Simulation summary

We ran DFT-PBEsol on the (30-34)[1-210] symmetric tilt grain boundary in hcp Zr (remark: not checked against measurements; may depend on the cell's size) and found that its work of separation of the interface is 3.09 J/m2.